Computed values

formula; space group; functional; remark; E_mix (ref. RuSn8 and RuPb8, both P-62m) [meV/atom]
RuSn3Pb5; Amm2; r2SCAN meta-GGA; doubtful: the cell and its end members may not have kept one structure; 8.559